| Crystal | Space group | Functional | Density [g/cm³] | Energy above competing phases [meV/atom] | Cohesive energy [eV/atom] |
|---|---|---|---|---|---|
| NaTl(IO3)2 | R3 | DFT (r2SCAN) | 5.48 | 18 | 3.01 |
| trigonal La2O2Se | P-3m1 | DFT (r2SCAN) | 6.20 | -117 | 6.61 |